DFT results

- amorphous InGaZnO4, O atom (neighbours Zn at 1.90 Å (which has 4 O), Zn at 2.01 Å (4 O), In at 2.09 Å (5 O), In at 2.12 Å (6 O); 3.67 Å from the defect) at an O vacancy holding one H (charge +1; as H on metal; the missing O was bonded to 2 Ga and 2 Zn; nearest metals Zn at 1.7 Å, Ga at 1.7 Å, Ga at 2.3 Å, Zn at 2.6 Å and Zn at 3.6 Å): LAK ΔSCF on r²SCAN geometries (remark: not checked against measurements; a learned potential made the glass; without the cell's charged background, about 0.2 eV higher per unit of positive charge) XPS chemical shift ΔE<sub>b</sub> of the O 1s level relative to its mean in the defect-free film -0.29 eV
- SiO<sub>2</sub> (amorphous, dried, strained and exposed Si, free OH: 1.4/nm²), O atom (bonded to H and C, and to Si of the surface) of intact adsorbed MeOH, adsorption density 0.69 nm⁻²: r²SCAN ΔSCF on r²SCAN+rVV10 geometries (remark: not checked against measurements; one small patch, and a learned potential made the glass; the surface is metastable, as it has a lower form) shift in oxygen 1s binding energy from that of oxygen bonded to hydrogen and carbon in methanol vapour 2.43 eV, initial-state part of the O 1s shift (relative to O bonded to H and C in gaseous MeOH) 3.77 eV, final-state (screening) part of the O 1s shift (relative to O bonded to H and C in gaseous MeOH) -1.34 eV